| formula | method | energy to give off solid Mn by the RPA [eV per Mn atom] |
|---|---|---|
| antiperovskite Mn3PtN | the RPA on a reaction (on r²SCAN's orbitals) | 0.31 |